At the r2SCAN meta-GGA level, Ca2CrNbO6 in C2/m shows a mean atomic volume of 11.6 A^3/atom.

At the DFT (PBEsol) level, FeCoB2 in Pmc2_1 shows a total magnetic moment per atom of 0.25 μB/atom.

At the r2SCAN+D3(BJ) level, ordered MoSe1.5Te0.5 in P-6m2 shows a ΔH_f of -0.63 eV per atom.

According to AM05, Zr2RhNiCu2In2 in P-4m2 (remark: doubtful: it includes the strain energy of another functional's geometry) has a ΔH_f of -0.41 eV per atom.

At the r2SCAN meta-GGA level, MgV2O6 in P-31m (remark: doubtful) shows a CBM effective mass of 3.74 m_e.

At the HSE06 hybrid DFT level, Lu2O3 in Cmcm shows a calculated bandgap of 4.11 eV. Measurements on Lu2O3 (cubic, Ia-3) find a band gap of 5.8 eV.

According to DFT-LDA, Cu2FeAlO4 in P-3m1 has a total magnetic moment per atom of 0.13 μB/atom.

At the DFT (PBEsol) level, AgLiWO4 in I-4 shows a bulk modulus B_0 of 39 GPa.